First-principles data

formula, system, method, remark, result
isolated neutral Ar–Te atom pair, "lowest state found, V(r)/(Z_1Z_2e²/4πε_0r)", scalar-relativistic r2SCAN, not checked against measurements, screening function (3.25 Å apart) 1.82e-05; screening function (3.5 Å apart) 4.52e-06
isolated neutral Nb–Pt atom pair, "lowest state found, V(r)/(Z_1Z_2e²/4πε_0r)", scalar-relativistic r2SCAN, not checked against measurements, screening function (0.35 Å apart) 0.0814; screening function (0.4 Å apart) 0.0639; screening function (0.45 Å apart) 0.0502; screening function (0.5 Å apart) 0.0395; screening function (0.6 Å apart) 0.0256; screening function (0.7 Å apart) 0.0173
isolated neutral Ba–La atom pair, "lowest state found, V(r)/(Z_1Z_2e²/4πε_0r)", scalar-relativistic r2SCAN, not checked against measurements, screening function (0.35 Å apart) 0.0839; screening function (0.4 Å apart) 0.0660; screening function (0.45 Å apart) 0.0529; screening function (0.5 Å apart) 0.0417; screening function (0.6 Å apart) 0.0273; screening function (0.7 Å apart) 0.0193
isolated neutral Ne–Tc atom pair, "lowest state found, V(r)/(Z_1Z_2e²/4πε_0r)", scalar-relativistic r2SCAN, not checked against measurements; r2SCAN's free Tc atom has a configuration that isn't the lowest in CCSD(T), screening function (0.8 Å apart) 0.0211; screening function (0.9 Å apart) 0.0152; screening function (1 Å apart) 0.0111; screening function (1.1 Å apart) 0.00813; screening function (1.2 Å apart) 0.00582; screening function (1.3 Å apart) 0.00409
isolated neutral Co–Cu atom pair, "lowest state found, V(r)/(Z_1Z_2e²/4πε_0r)", scalar-relativistic r2SCAN, not checked against measurements, screening function (0.25 Å apart) 0.184; screening function (0.3 Å apart) 0.143; screening function (0.35 Å apart) 0.114; screening function (0.4 Å apart) 0.0897; screening function (0.45 Å apart) 0.0689; screening function (0.5 Å apart) 0.0535
isolated neutral Tc–Tl atom pair, "lowest state found, V(r)/(Z_1Z_2e²/4πε_0r)", scalar-relativistic r2SCAN, "not checked against measurements; r2SCAN's free Tc atom has a configuration that isn't the lowest in CCSD(T); lacks spin-orbit coupling, which matters here", screening function (1.8 Å apart) 0.000337; screening function (2 Å apart) 0.000105; screening function (2.2 Å apart) -9.2e-06; screening function (2.4 Å apart) -5.82e-05
isolated neutral Ta–Bi atom pair, "lowest state found, V(r)/(Z_1Z_2e²/4πε_0r)", scalar-relativistic r2SCAN, not checked against measurements, screening function (1 Å apart) 0.00405; screening function (1.1 Å apart) 0.00288
isolated neutral O–K atom pair, "lowest state found, V(r)/(Z_1Z_2e²/4πε_0r)", scalar-relativistic r2SCAN, not checked against measurements, screening function (0.35 Å apart) 0.159; screening function (0.4 Å apart) 0.133; screening function (0.45 Å apart) 0.112; screening function (0.5 Å apart) 0.0953; screening function (0.6 Å apart) 0.0650; screening function (0.7 Å apart) 0.0422